Simulation summary

At the r2SCAN level, Sc2SnP (space group P63/mmc) shows a ρ_calc of 4.58 g/cc, an E_hull (compound itself excluded from the hull) of 12 meV/atom, a cohesive energy per atom of 4.86 eV atom⁻¹ and a DOS(E_F) of 0.33 per eV per atom. At the r2SCAN level, Rb₅O₂F (space group Cmcm, no. 63) shows a ΔE_f of -1.5 eV atom⁻¹. At the r²SCAN+rVV10 level, the (101̄4) face of scandium indium sulfide Sc₂InS (space group R3̄m, no. 166) shows a work function φ of 3.5 eV. At the r2SCAN level, the calcium zinc germanide Ca₃Zn₄Ge₄ (space group Immm, no. 71) shows a width of the hyperbolic energy window of 0.12 eV, a CIELAB chroma of 4, a lightness in CIE L*a*b* colour space of 79, an a* (+ red, − green) of 0.00, a b* (yellowness/blueness) of -4 and a minimum ħω_p over polarizations of 1.33 eV. At the r²SCAN+rVV10, for the best-conducting or the mean polarisation level, the scandium palladium silicide Sc₅Pd₄Si₆ (space group Immm, no. 71) (remark: above a zero of ε1 at 0.91 eV that is too damped to count) shows an E_pl of the lowest plasmon mode (best-conducting or average polarization) of 17.18 eV. At the r2SCAN level, the (12-32) surface of Tm2Fe17C3 (space group R-3m) shows a surface energy γ of 2.4 J/m^2. At the r2SCAN level, Ag2BeSiTe4 (space group I-4) shows a bulk modulus B of 50 GPa. According to r²SCAN with the coupling to phonons, the scandium zirconium nitride ScZrN₂ (space group P4/mmm, no. 123) (spin-orbit: if heavy) has a γ (r2SCAN, with SOC correction if any) of 2.85 mJ/(mol K²).